First-principles data

HSE06 ΔSCF on r2SCAN+rVV10 geometries gives an S atom (in C2H5S; bonded to C, and to Al of the surface) of reacted EtSH (split into C2H5S (on Al) and H (on O)) on bare amorphous Al2O3 (coverage 0.90 per nm²) (remark: not checked against measurements; one small patch, and a learned potential made the glass; other products may be lower) a binding-energy shift ΔEb of the S 2p3/2 photoelectron peak from that of S bound to H and C in gas-phase EtSH of -2.18 eV.